Computed values

rhombohedral ordered Cd$_{0.5}$Hg$_{0.5}$S$_{0.5}$Se$_{0.5}$ (R3m, no. 160), at a pressure of 1 GPa; PBEsol; lowest optical-branch frequency at the BZ center (negative for an imaginary mode) 26.91 1/cm